Relaxed structures from a DFT study of an adlayer of CH3O on Al/Ru-terminated RuAl(110)

They can include metastable forms and reference structures, such as a clean host or a free molecule. Learned potentials proposed many of the starting structures, and made any amorphous part.

A slab (Al32C13H39O13Ru32), relaxed in rev-vdW-DF2 with the first 32 atoms held:
129
Lattice="10.3674 0 0 -3.4558 9.7744 0 0 0 25" pbc="T T F"
Ru 0.864 1.222 6
Al 3.456 1.222 6
Ru 6.048 1.222 6
Al 8.639 1.222 6
Al 0 3.665 6
Ru 2.592 3.665 6
Al 5.184 3.665 6
Ru 7.776 3.665 6
Ru -0.864 6.109 6
Al 1.728 6.109 6
Ru 4.32 6.109 6
Al 6.912 6.109 6
Al -1.728 8.553 6
Ru 0.864 8.553 6
Al 3.456 8.553 6
Ru 6.048 8.553 6
Al 0 0 8.116
Ru 2.592 0 8.116
Al 5.184 0 8.116
Ru 7.776 0 8.116
Ru -0.864 2.444 8.116
Al 1.728 2.444 8.116
Ru 4.32 2.444 8.116
Al 6.912 2.444 8.116
Al -1.728 4.887 8.116
Ru 0.864 4.887 8.116
Al 3.456 4.887 8.116
Ru 6.048 4.887 8.116
Ru -2.592 7.331 8.116
Al 0 7.331 8.116
Ru 2.592 7.331 8.116
Al 5.184 7.331 8.116
Al 5.164 3.7 10.031
Al 3.515 1.2 10.128
Al -0.057 3.7 10.089
Al 1.691 6.11 10.149
Al 6.888 6.193 10.079
Al -1.731 8.509 10.082
Al 3.416 8.557 10.099
Al 8.636 1.226 10.174
Ru 6.076 1.264 10.288
Ru -0.887 6.08 10.3
Ru 4.26 6.102 10.31
Ru 0.828 8.547 10.27
Ru 6.027 8.591 10.314
Ru 0.917 1.252 10.489
Ru 7.756 3.687 10.485
Ru 2.574 3.639 10.664
Ru 6.294 4.829 12.025
Ru 2.376 0.029 12.123
Ru 4.321 2.639 12.074
Ru 2.548 7.309 12.148
Ru 7.75 7.38 12.137
Ru 4.232 9.681 12.144
Ru -0.686 2.467 12.184
Ru 1.015 4.663 12.233
Al 5.021 0.06 12.322
Al 5.171 7.217 12.438
Al -0.021 7.122 12.456
Al 7.13 2.395 12.69
O -2.65 9.123 13.514
O 5.816 1.356 13.63
O 0.924 8.509 13.601
Al 9.675 0.39 13.678
O 0.87 2.937 13.664
O 4.616 5.91 13.749
Al 2.514 2.08 13.834
Al 7.964 5.128 13.922
Al 2.882 5.301 13.938
O -0.701 5.954 13.93
O 5.189 8.574 13.872
O 7.84 3.276 14.321
O 3.248 3.635 14.733
H -2.595 7.482 14.78
H 3.497 7.891 14.843
C -2.255 8.521 14.762
H -1.174 8.567 14.828
C 5.37 1.758 14.935
H -0.56 3.728 14.894
H 6.132 6.62 14.931
H 5.434 2.845 14.99
C 0.452 3.364 14.986
C 5.311 5.911 15.004
C 4.317 8.592 15.012
C 1.194 8.74 15.003
H 4.34 1.432 15.069
H 2.059 9.38 15.082
H 5.697 4.905 15.183
H 0.846 6.297 15.203
H 3.936 9.61 15.153
O 2.341 1.126 15.319
H 1.106 4.165 15.33
C -0.224 6.197 15.283
O 9.641 0.807 15.382
O 2.606 6.078 15.534
H 1.432 7.814 15.498
H 0.334 9.229 15.462
H -2.692 9.066 15.596
H 5.975 1.301 15.727
H 0.484 2.508 15.662
C 7.8 2.896 15.717
O 7.803 5.48 15.651
H -0.688 7.083 15.717
H 7.753 1.814 15.768
H 4.652 6.208 15.819
H -0.458 5.364 15.944
H 4.883 8.306 15.909
H 8.7 3.226 16.245
H 6.937 3.351 16.217
C 3.451 3.611 16.158
H 3.885 2.661 16.465
H 4.137 4.403 16.462
C 9.523 0.596 16.744
C 2.415 0.884 16.684
H 2.5 3.741 16.697
C 7.545 5.924 16.919
C 2.519 6.394 16.879
H 6.892 6.825 16.942
H -1.468 9.67 16.941
H 8.466 0.513 17.076
H 3.461 0.867 17.062
H 2.71 7.474 17.058
H 6.571 9.443 17.09
H -0.401 1.435 17.318
H 1.869 1.637 17.285
H 1.513 6.172 17.295
H 7.04 5.148 17.539
H 3.25 5.841 17.502
H -1.887 6.203 17.457

A slab (Al32C13H39O13Ru32), relaxed in rev-vdW-DF2 with the first 32 atoms held:
129
Lattice="10.3674 0 0 -3.4558 9.7744 0 0 0 25" pbc="T T F"
Ru 0.864 1.222 6
Al 3.456 1.222 6
Ru 6.048 1.222 6
Al 8.639 1.222 6
Al 0 3.665 6
Ru 2.592 3.665 6
Al 5.184 3.665 6
Ru 7.776 3.665 6
Ru -0.864 6.109 6
Al 1.728 6.109 6
Ru 4.32 6.109 6
Al 6.912 6.109 6
Al -1.728 8.553 6
Ru 0.864 8.553 6
Al 3.456 8.553 6
Ru 6.048 8.553 6
Al 0 0 8.116
Ru 2.592 0 8.116
Al 5.184 0 8.116
Ru 7.776 0 8.116
Ru -0.864 2.444 8.116
Al 1.728 2.444 8.116
Ru 4.32 2.444 8.116
Al 6.912 2.444 8.116
Al -1.728 4.887 8.116
Ru 0.864 4.887 8.116
Al 3.456 4.887 8.116
Ru 6.048 4.887 8.116
Ru -2.592 7.331 8.116
Al 0 7.331 8.116
Ru 2.592 7.331 8.116
Al 5.184 7.331 8.116
Al 3.499 1.194 10.054
Al 5.239 3.63 10.139
Al -0.067 3.677 10.085
Al 6.975 6.078 10.071
Al 1.72 6.183 10.117
Al 3.42 8.573 10.052
Ru 0.872 1.231 10.241
Al 8.61 1.241 10.162
Al -1.672 8.531 10.232
Ru 6.034 1.185 10.3
Ru -0.864 6.084 10.312
Ru 0.862 8.594 10.292
Ru 7.771 3.635 10.389
Ru 2.588 3.703 10.355
Ru 4.35 6.124 10.525
Ru 6.022 8.517 10.556
Ru 3.925 2.569 12.124
Ru 0.995 4.765 12.075
Ru 2.336 0.634 12.183
Ru -0.272 2.214 12.182
Ru 5.99 5.158 12.177
Ru 7.618 7.18 12.216
Ru 2.813 7.468 12.183
Ru 4.466 9.391 12.191
Al 0.168 7.212 12.269
Al 7.075 2.242 12.357
Al -1.56 4.647 12.445
Al 3.359 5.083 13.008
Al 6.937 9.563 13.14
H 5.101 0.661 13.321
O 5.722 3.172 13.259
H 0.141 9.48 13.419
O 7.334 1.044 13.703
O -0.994 7.179 13.668
Al 1.75 2.503 13.811
O 6.18 6.707 13.85
C 4.508 0.042 14.002
O 8.513 4.033 14.118
O 1.813 4.368 14.065
Al 4.513 7.446 14.123
O 1.79 8.665 14.373
H 9.089 1.67 14.631
C 5.484 3.036 14.673
H 0.118 5.378 14.652
O 3.982 5.706 14.711
H 7.766 5.904 14.842
H 4.147 0.612 14.87
C 8.1 1.243 14.882
H 4.434 3.263 14.874
H -0.975 8.849 14.923
O 6.788 9.135 14.862
H 5.68 2.012 14.993
C 1.132 5.213 15.012
H 1.647 6.175 15.046
C -0.898 7.758 14.971
C 6.774 6.265 15.077
H 6.141 3.718 15.22
H 8.252 0.287 15.377
H 0.058 7.474 15.418
O 2.114 2.052 15.452
C 8.795 4.052 15.498
H 6.187 5.451 15.507
H 7.567 1.919 15.556
H -1.699 7.403 15.616
H -0.75 3.362 15.754
H 6.827 7.105 15.776
O 4.013 8.105 15.849
H -1.292 5.05 15.873
H 1.365 0.193 16.024
H 3.281 4.269 16.023
H 1.127 4.747 16.006
H 7.911 3.74 16.081
C 3.771 5.242 16.051
Al 2.305 8.716 16.068
C -3.121 9.61 16.093
H 10.09 0.681 16.473
H 4.731 5.122 16.582
H 3.137 5.935 16.618
O 5.663 0.542 16.72
C 2.367 2.245 16.809
H 7.213 8.809 16.858
H 3.453 2.345 17.001
H 5.489 7.326 17.126
C 4.657 8.034 17.145
H 1.857 3.138 17.221
O 1.615 7.557 17.167
H 2.021 1.376 17.404
H 5.03 9.029 17.424
H -0.282 7.06 17.851
H 3.92 7.692 17.889
C 6.049 1.034 17.975
H 7.089 1.421 17.953
C 0.558 7.745 18.078
H 0.158 8.778 18.062
H 5.392 1.871 18.275
H 5.995 0.269 18.774
H 0.893 7.529 19.109

A slab (Al32C13H39O13Ru32), relaxed in rev-vdW-DF2 with the first 32 atoms held:
129
Lattice="10.3674 0 0 -3.4558 9.7744 0 0 0 25" pbc="T T F"
Ru 0.864 1.222 6
Al 3.456 1.222 6
Ru 6.048 1.222 6
Al 8.639 1.222 6
Al 0 3.665 6
Ru 2.592 3.665 6
Al 5.184 3.665 6
Ru 7.776 3.665 6
Ru -0.864 6.109 6
Al 1.728 6.109 6
Ru 4.32 6.109 6
Al 6.912 6.109 6
Al -1.728 8.553 6
Ru 0.864 8.553 6
Al 3.456 8.553 6
Ru 6.048 8.553 6
Al 0 0 8.116
Ru 2.592 0 8.116
Al 5.184 0 8.116
Ru 7.776 0 8.116
Ru -0.864 2.444 8.116
Al 1.728 2.444 8.116
Ru 4.32 2.444 8.116
Al 6.912 2.444 8.116
Al -1.728 4.887 8.116
Ru 0.864 4.887 8.116
Al 3.456 4.887 8.116
Ru 6.048 4.887 8.116
Ru -2.592 7.331 8.116
Al 0 7.331 8.116
Ru 2.592 7.331 8.116
Al 5.184 7.331 8.116
Al 3.522 1.247 10.121
Al -1.692 8.496 10.113
Ru 6.078 1.195 10.242
Al 8.673 1.251 10.23
Al 0.002 3.619 10.194
Al 5.167 3.612 10.241
Ru 7.793 3.708 10.207
Ru -0.898 6.098 10.201
Al 1.753 6.129 10.169
Al 6.884 6.103 10.187
Al 3.452 8.539 10.234
Ru 0.863 1.156 10.339
Ru 2.608 3.654 10.3
Ru 4.327 6.071 10.309
Ru 0.861 8.561 10.262
Ru 6.078 8.611 10.297
Ru 2.436 0.197 12.125
Al 7.052 2.413 12.083
Ru 0.878 4.901 12.117
Al 0.007 7.189 12.192
Al 4.971 7.458 12.186
Ru 7.642 7.46 12.211
Al -1.691 4.933 12.305
Al 1.867 9.639 12.305
Ru 7.854 0.069 12.416
Ru 4.205 2.14 12.401
Al 3.519 4.783 12.419
Ru -0.827 2.465 12.499
Al 1.663 2.595 12.478
Ru 2.518 7.285 12.538
Al 10.329 0.101 13.146
Ru 6.311 5.349 13.09
O 6.049 3.269 13.314
O -1.012 8.238 13.256
O 2.17 4.093 13.604
O -0.558 5.798 13.553
O 5.968 7.281 13.699
O 4.863 0.624 13.861
O 2.457 1.651 13.854
O 4.409 5.173 13.956
H 6.712 1.71 14.411
O 4.061 9.681 14.391
C 6.67 2.784 14.535
O 2.219 7.313 14.514
O -0.684 2.764 14.577
H 7.675 3.196 14.599
H 0.468 8.214 14.637
C -0.563 8.555 14.58
H -0.624 9.62 14.652
H 0.569 4.16 14.796
C 1.582 4.525 14.837
H 1.654 5.605 14.847
O -3.064 9.6 14.848
H 4.303 7.266 14.897
C -0.757 5.873 14.974
C 5.371 7.406 15.015
O 7.146 5.281 15.064
H -1.661 6.452 15.13
C 4.925 0.712 15.267
C 2.207 1.796 15.255
H 3.993 3.628 15.254
C 4.32 4.67 15.274
H -1.183 8.092 15.33
H 5.587 8.399 15.345
H 1.185 2.112 15.401
H 6.082 3.061 15.404
H -0.96 4.88 15.352
H 9.065 0.675 15.484
H 0.106 6.316 15.47
H 5.885 0.356 15.621
C 8.021 0.411 15.591
H 4.766 1.74 15.602
H 2.907 2.514 15.682
H 2.078 4.103 15.707
H 5.289 4.72 15.744
H 5.82 6.68 15.675
H 4.164 0.099 15.758
H 2.369 0.868 15.798
H 3.631 5.277 15.866
C 2.292 7.546 15.89
H 7.489 1.301 15.961
C -0.749 2.763 15.974
H 7.506 8.022 16.201
H 3.1 8.235 16.166
C -2.938 9.123 16.154
H 1.348 7.964 16.291
H -0.371 1.834 16.436
H 8.592 2.909 16.351
H -0.138 3.578 16.417
C 7.158 5.115 16.433
H 2.457 6.597 16.441
H 4.452 9.437 16.402
H -2.043 9.528 16.659
H 6.96 4.071 16.777
H 6.574 9.405 16.794
H 8.158 5.379 16.85
H 6.435 5.755 16.999
